monoclinic ZrO₂ (P21/c) alloyed with Sr and Nb at 6.25% and 12.5% of the metal sites, respectively (stress-free, one quasi-random Zr26Nb4Sr2O64 cell) was studied in HSE06 on r2SCAN+rVV10 geometries (remark: not checked against measurements), where its energy of the highest filled state with respect to the polar Pca2_1 phase's, with the anions as the alignment reference equals -0.03 eV and its CBM position referenced to the CBM of the polar Pca21 phase, using anion alignment equals -0.04 eV. Ge on Mo's site in Mo2N (I41/amd) was studied in RPBE on r2SCAN geometries (remark: not checked against measurements; the host's order may not be its lowest; the perfect host can distort, which makes this less sure; may not be converged with the cell's size), where its defect formation energy of dissolved Ge, chemical potentials fixed by bulk Ge and bulk Mo equals 1.21 eV.